Calculated properties

formula & symmetry & system & method & remark & result \\
\hline
YLuV2O8 & I-4m2 & - & HSE06 & - & lowest zone-center optical phonon frequency (negative if imaginary) 106.5 cm-1 \\
rhombohedral In2Ga2AlSb5 & R3m, #160 & - & PET-MAD-S 1.6 (machine-learned potential) & - & lowest zone-center optical phonon frequency (negative if imaginary) 27.49 cm-1 \\
trigonal SiP & P-3m1, #164 & - & r2SCAN+rVV10 & - & lowest zone-center optical phonon frequency (negative if imaginary) 114.1 cm-1; direction-averaged lattice contribution to the thermal conductivity at room temperature 76.84 W/m-K; κL (⊥ c, 300 K) 113.5 W/m-K; c-axis lattice thermal conductivity at room temperature 3.535 W/m-K; average lattice thermal conductivity of the isotopically pure crystal at room temperature 78.87 W/m-K \\
tetragonal MgHg2Te3 & I-4m2, #119 & - & SOGGA & - & lowest zone-center optical phonon frequency (negative if imaginary) 21.20 cm-1 \\
rhombohedral NaZr2SbTe2 & R-3m, #166 & - & HSE06 & - & lowest zone-center optical phonon frequency (negative if imaginary) 74.96 cm-1 \\
Al2PAsO8 & Cmmm & - & PBEsol & - & lowest zone-center optical phonon frequency (negative if imaginary) 176.7 cm-1 \\
orthorhombic Nb4Ta4SiGe3 & Amm2, #38 & - & PBEsol & - & lowest zone-center optical phonon frequency (negative if imaginary) -56.04 cm-1 \\
orthorhombic CoSi & Pnma, #62 & -1.2% (001) biaxial strain & GFN1-xTB (tight binding) & doubtful: it relaxed to a cell whose proportions differ from the given one's by over 8% & lowest zone-center optical phonon frequency (negative if imaginary) 124.2 cm-1 \\
tetragonal TaPt8 & I4/mmm, #139 & +1.6% uniaxial strain parallel to [100] & GFN1-xTB (tight binding) & - & lowest zone-center optical phonon frequency (negative if imaginary) 65.19 cm-1 \\
CsCl-type RhIn & Pm-3m, #221 & -2% (001) biaxial strain & SevenNet-0 (machine-learned potential) & - & lowest zone-center optical phonon frequency (negative if imaginary) 148.4 cm-1 \\
orthorhombic MgZnAl & Cmcm, #63 & - & PBEsol & - & lowest zone-center optical phonon frequency (negative if imaginary) 88.65 cm-1; electron-phonon interaction constant lambda 0.525; mean free path of electrons at room temperature 11.04 nm \\
BiSeCl & P3m1 & - & PET-OMat-S+D3(BJ) (machine-learned potential) & - & lowest zone-center optical phonon frequency (negative if imaginary) 101.6 cm-1 \\
Sr2Au & Pnnm & -1.2% biaxial strain in the (010) plane & PBEsol & - & lowest zone-center optical phonon frequency (negative if imaginary) 38.84 cm-1 \\
cubic VMnSi2 & F-43m, #216 & - & MACE-MPA-0 (machine-learned potential) & - & lowest zone-center optical phonon frequency (negative if imaginary) 61.62 cm-1 \\
rhombohedral MgCdZn3S5 & R3m, #160 & -2% uniaxial strain parallel to [1-100] & r2SCAN & - & lowest zone-center optical phonon frequency (negative if imaginary) 34.97 cm-1 \\
trigonal Pb5SnSe6 & P-3m1, #164 & - & PBEsol & - & lowest zone-center optical phonon frequency (negative if imaginary) 29.30 cm-1 \\